{"compound": "LaNi2In", "space_group": "Pmma", "method": "PBEsol", "density of states within about 0.4 eV of the Fermi level [states/eV per atom]": 0.650}
{"compound": "NbWV2O8", "space_group": "Cm, monoclinic", "system": "Cl_O (site 4 of 8), 1 in 24", "method": "HSE06", "density of states within about 0.4 eV of the Fermi level [states/eV per atom]": 0.079, "spin polarisation near the Fermi level [%]": 82.79, "net spin moment of the cell [μB]": 16, "largest spin moment on one atom [μB]": 2.058}
{"compound": "BaFe2Al9", "space_group": "P6/mmm, hexagonal", "system": "neutral B_i, 24-atom cell", "method": "PBEsol", "density of states within about 0.4 eV of the Fermi level [states/eV per atom]": 0.353}
{"compound": "La3Ni7Cu2", "space_group": "C2/m, monoclinic", "method": "r²SCAN+rVV10", "density of states within about 0.4 eV of the Fermi level [states/eV per atom]": 0.646}
{"compound": "Nb5C4N", "space_group": "R-3m, rhombohedral", "system": "neutral N_C (site 2 of 2), 40-atom cell", "method": "PBEsol", "density of states within about 0.4 eV of the Fermi level [states/eV per atom]": 0.386}
{"compound": "Sc3Ni3Li2ZnAl3", "space_group": "Imm2, orthorhombic", "method": "r²SCAN+rVV10", "density of states within about 0.4 eV of the Fermi level [states/eV per atom]": 0.563, "energy of mixing from ScNiZnAl and ScNiLiAl in the F-43m structure [meV/atom]": -9.161}
{"compound": "ordered TiPdAuIn0.5Al0.5", "space_group": "P-4m2, tetragonal", "system": "neutral In_Pd, 32-atom cell", "method": "HSE06", "density of states within about 0.4 eV of the Fermi level [states/eV per atom]": 0.364}
{"compound": "Ti3CrAl2C2", "space_group": "P3m1, trigonal", "method": "mBEEF", "density of states within about 0.4 eV of the Fermi level [states/eV per atom]": 0.454}